Computed values

Calculations on interstitial C near the a-Al$_2$O$_3$/a-InGaZn$_4$O$_7$ interface (defect bonded to 1 Al and 2 O at q = +2 and to 2 Al and 1 O at q = 0, located in amorphous Al$_2$O$_3$ 2.0 Å from interface 2) with HSE (remark: one site in one model) yield a net spin moment of the cell at charge +1 of 1 μB, a C–O bond length, the shortest bond of the C atom, in charge state +1 of 1.216 angstrom, an atomic charge of C in the intrinsic atomic orbital basis, charge state +1 of 0.10 e and a max. Hirshfeld spin per atom (C, q = +1) of 0.59 μB.
Calculations on Pb on La's site in cubic La2O3 (Ia-3) (on the 8a site with 6 O neighbours at a mean 2.45 Å) with HSE (remark: spin-orbit coupling matters here, and is left out; r2SCAN misplaces the host's 4f levels; the host's gap may be too narrow; this method missed its lab check) yield a (-/+) transition level above the valence band of 2.03 eV and a (-/+) transition level below the conduction band of 2.92 eV.
Calculations on potassium on the silicon site in ruthenium monosilicide (Pm-3m) with optB86b-vdW on r2SCAN geometries (remark: not checked against measurements; may not be converged with the cell's size) yield a K impurity formation energy, referenced to bulk K and bulk Si of 4.39 eV.
With RPBE ΔSCF on r2SCAN+rVV10 geometries, we obtain for a Cl atom (bonded to 3 Au of the surface) of the adsorbed product of the step MoO2Cl2 → MoO2Cl* + Cl* on bare Au(111) (coverage 0.86 per nm²) (remark: not checked against measurements; the real surface's full reconstruction is left out; the product may have lower forms) a Cl 2p3/2 binding energy shift relative to Cl bonded to Mo in gas-phase MoO$_2$Cl$_2$ (work function of the adsorbate-free surface added) of -3.89 eV.
Calculations on a Zn atom (bonded to 3 O; to 4 O without the defect; 1.68 Å from the defect) at an O vacancy (charge 0; the missing O was bonded to 2 In and 2 Zn; nearest metals In at 1.4 Å, Zn at 1.7 Å, In at 2.6 Å, Zn at 2.7 Å and Zn at 3.0 Å) in amorphous ternary oxide containing indium and zinc in a mole ratio of 1 to 1 with LAK on r2SCAN geometries (remark: such values missed their lab check; a learned potential made the glass; it may ionize in a larger cell) yield a ⁶⁷Zn NMR quadrupolar coupling parameter C_Q of 24.8 MHz.
With LAK with a full core hole on r2SCAN geometries, we obtain for an O atom (neighbours In at 2.15 Å (which has 5 O), In at 2.16 Å (6 O), In at 2.18 Å (6 O), In at 2.42 Å (5 O); 2.75 Å from the defect) at an O vacancy (charge 0; the missing O was bonded to 4 In; nearest metals In at 1.8 Å, In at 1.9 Å, In at 2.2 Å, In at 2.9 Å and In at 3.5 Å) in amorphous In$_2$O$_3$ (a-In$_2$O$_3$) (remark: such values missed their lab check; a learned potential made the glass; it may ionize in a larger cell) an O K-edge XANES onset shift (same atom, with defect minus without) of -0.31 eV and a centre-of-gravity shift of the O K-edge absorption spectrum with respect to the same atom in the defect-free cell of 0.03 eV.
With HSE06 on r2SCAN geometries, we obtain for an O atom (bonded to 2 In and 2 Zn; 3.16 Å from the defect) at an O vacancy with one H 2.4 Å away (charge -1; as H on metal; the missing O was bonded to 2 In and 2 Zn; the metals nearest to the vacant site are In at 1.8 Å, Zn at 2.2 Å, In at 2.4 Å, Zn at 2.4 Å and Zn at 3.5 Å) in amorphous ternary oxide containing indium and zinc in a mole ratio of 1 to 2 (remark: such values missed their lab check; a learned potential made the glass; it may ionize in a larger cell; metals trap two of the electrons, and in HSE06 such forms are almost never as stable as charge +1) a ¹⁷O C_Q of 1.07 MHz.
With binary-encounter-Bethe (BEB) theory on G0W0 levels//ωB97X-D3(BJ), we obtain for gaseous Nb(NtBu) (name: (tert-butylimido)niobium) (remark: not checked against measurements) a σ$_{max}$ (total electron-impact ionization) of 22.1 Å² and an electron energy at the ionization cross section maximum of 66 eV.
With HSE06 on r2SCAN+rVV10 geometries, we obtain for (Si, Sn) co-doped monoclinic HfO$_2$ (P21/c) with 3.12% Si and 3.12% Sn on the cation sites (stress-free, Hf$_{30}$SiSnO$_{64}$ SQS supercell, one configuration) (remark: not checked against measurements) a computed energy band gap (counting any defect levels) of 5.42 eV.
Calculations on the aqueous cleavage of the Si-Ge bond of SiH2(GeH3)-GeH3 (a cluster model of SiGe) by OH⁻ (no further explicit waters, etchant at 1 mol/L, an alternative to the lowest path found, direct path with no adduct) with ωB97M-V/SMD//B3LYP-D4 (remark: this method missed its lab check; with so few waters the barrier may be far off; ωB97M-V's barriers for Ge and SiGe are far above those from measured etch rates) yield a free energy of activation ΔG$_{act}$ (25 °C, max. rise from reactants or any prior minimum) of 32.5 kJ mol⁻¹.
With HSE06 + a hydrogenic model with r2SCAN's band mass, we obtain for magnesium on the aluminum site in Ga$_7$AlAs$_8$ (F-43m) (ordered alloy) (remark: spin-orbit coupling matters here, and is left out; not checked against measurements) a (-/0) acceptor level above the valence band of 0.04 eV and a (-/0) acceptor level below the conduction band of 1.45 eV.
Calculations on a free-standing (111) film of 6 cation layers cut from cubic (fluorite, Fm-3m) CeO2 (1×2 cell, bare, doped with 1 Zr for Ce per 102 Å² cell, dopants in the middle layers) with LDA on r2SCAN+rVV10 geometries (remark: not checked against measurements) yield a solution energy (taking up monoclinic ZrO2 and giving off fluorite CeO2) of 0.612 eV per Zr and an absolute change on doping in the vacuum-level difference between the two faces of 0.00 eV.
With harmonic transition-state theory on r2SCAN+rVV10//rev-vdW-DF2, we obtain for dissociation of adsorbed AlClF into AlCl* and F* on Al-terminated NiAl(100) (remark: the same calculation in rev-vdW-DF2 missed its lab check on barriers) a log10(k$_1$/s⁻¹), forward step, T = 200 °C of 7.3, a log10(k$_1$/s⁻¹), forward step, T = 300 °C of 8.3, a log10(k$_1$/s⁻¹), forward step, T = 400 °C of 9.0 and a log10 of the backward rate constant in site⁻¹ s⁻¹ at 300 °C and unit coverages of 4.5.
With rev-vdW-DF2//r2SCAN+rVV10, we obtain for the reaction InCH3(g) → InCH3* (adsorption of a growth species) on InN(000-1):H (H coverage of 3/4 monolayer, surface supercell of 1.30 nm²) (remark: not checked against measurements) an energy change on adsorption ΔE of -1.24 eV.
With HISS, we obtain for boron in an interstitial position in α-quartz silica (P3$_2$21) (M$_{tot}$ = 1 μ_B at q = 0, M$_{tot}$ = 0 μ_B at q = -1, metastable state at q = 0) (remark: one charge is never the lowest (negative U); this method missed its lab check) a (-/0) acceptor level above the valence band of 5.02 eV and a (-/0) acceptor level below the conduction band of 3.96 eV.
With r²SCAN, we obtain for Li on Ga's site next to Mn on Ga's site in wurtzite GaN (P63mc) (charge -2, Cs symmetry, local vibrational mode: the 7th highest of 8, in a phonon gap) (remark: its lab check passed, but had no case like this) a harmonic frequency of 415 1/cm, a harmonic frequency with ⁶Li replacing ⁷Li at the defect's Li site of 425 1/cm and a harmonic frequency ω with nitrogen-15 substituted for one nitrogen-14 atom at a distance of 2.03 Å from the defect's lithium of 413 1/cm.
Calculations on an O atom (bonded to 2 Al at 1.84 to 1.88 Å and 2 W at 2.14 to 2.23 Å; 2.8 Å from the defect's centre; 1.7 Å into the amorphous Al2O3 from the electrode's outer plane) at H on O's site (1.5 Å into the amorphous Al2O3 from the electrode's outer plane) in a stack of W(110)/a-Al$_2$O$_3$/W(110) stack with 6.2 extra O atoms per nm² with LAK ΔSCF on r2SCAN geometries (remark: atoms' shifts narrowly missed their lab check; one small model of the interface; the stack has a lower, rebuilt form; includes a wider rearrangement of the stack; atoms move off their sites; the shift's zero is unsure by a few tenths of an eV) yield an O 1s core-level shift relative to the mean binding energy 3 to 5.5 Å from the metal in defect-free amorphous Al$_2$O$_3$ of -0.70 eV.
With r²SCAN, we obtain for an O atom (neighbours Ga at 1.85 Å (which has 4 O), Ga at 1.85 Å (4 O), Ga at 1.94 Å (4 O); 2.19 Å from the defect) at an O vacancy holding one H (charge +1; as H on metal; the missing O was bonded to 3 Ga; nearest metals Ga at 1.8 Å, Ga at 2.2 Å, Ga at 2.3 Å, Ga at 3.1 Å and Ga at 3.6 Å) in amorphous Ga$_2$O$_3$ (a-Ga$_2$O$_3$) (remark: such values missed their lab check; a learned potential made the glass) a ¹⁷O C_Q of 6.25 MHz and an EFG tensor asymmetry of 0.14.
Calculations on perovskite KNbO3 ((110) film at -2% biaxial strain, space group Amm2, pseudocubic axes a ≤ b, single domain at 0 K and fixed strain) with GGA-PBEsol (remark: the same calculation in r2SCAN+rVV10 missed its lab check; the cell is polar, so this may be a frozen ferroelectric's response) yield a large-signal out-of-plane permittivity over ±1 MV/cm of 28.7, an induced polarization along the film normal at E = 1 MV/cm (stiffer bias polarity) of 2.33 μC/cm² and an out-of-plane energy storage density at 1 MV/cm (stiffer polarity) of 1.14 J/cm³.
Calculations on Ir on Ti's site in rutile TiO2 (P42/mnm) (charge +2, spin 3/2, about D2h symmetry, nucleus: O with 3 Ti at 1.93 to 2.00 Å, 4.56 Å from the atom with the most spin, mean of 8 alike) with HSE (remark: the sign means little, as η is near 1) yield a nuclear quadrupole coupling constant of ¹⁷O of -1.46 MHz and an asymmetry parameter of the electric-field-gradient (EFG) tensor of 0.99.
Calculations on Sc on Hf's site next to interstitial H in HfZrO4 (Pc) (net spin 0 μB at charge 0 and 1 μB at charge -1) with DD-r2SCAN (remark: one charge is never the lowest (negative U); the host also self-traps holes; such values missed their lab check) yield a full width at half maximum of the emission band at 0 K for hole capture at charge -1 of 0.64 eV.
With HSE06//r2SCAN+rVV10, we obtain for the removal of one surface atom as GeBr4(g) on initially bare Si0.5Ge0.5(100), with buckled dimers (p(2×2)), after adsorbing 8.2 Br per nm² (1.23 nm² cell) (remark: not checked against measurements; a rebuilt layer, which a real surface needn't reach; an upper bound; one random arrangement of the alloy) a lowest removal energy found among the sites, with any ligands supplied by the surface of 3.62 eV.
Calculations on an O atom (bonded to 3 Hf at 2.06 to 2.56 Å and 1 Zn at 2.13 Å; 2.2 Å from the defect's centre; 1.6 Å into the amorphous HfO2 from the interface) at an O vacancy (charge +2; 3.3 Å into the amorphous HfO2 from the interface) in a stack of amorphous HfO$_2$ on an amorphous InGaZnO$_4$ substrate with PBEsol ΔSCF on HSE06 geometries (remark: atoms' shifts narrowly missed their lab check; one small model of the interface) yield a defect-induced shift in the O 1s binding energy of the same atom of 0.44 eV, an O 1s ΔBE, initial-state part (with defect minus without, same atom) of 0.51 eV and a core-hole screening contribution to the O 1s shift with respect to the same atom in the absence of the defect of -0.07 eV.
Calculations on the reaction O-TaCl4* + H2O → O-TaCl3(OH)* + HCl (co-reactant's ligand exchange; following O-H* + TaCl5 → O-TaCl4* + HCl; the grafted Ta is bonded to two O of the surface) on hydroxylated monoclinic-phase HfO$_2$(001) at 7.6 bridging OH per nm² (1.06 nm² surface cell) with RPBE//r2SCAN+rVV10 (remark: r2SCAN+rVV10 missed its lab check on barriers; a higher saddle may lie on the way; other bonds change too; the barrier may be largely the molecule's release from another site; the path ends above the lowest product, and the step's own rise may be far lower) yield a maximum rise in energy from any state to a later one on the full reaction and desorption profile of 0.77 eV.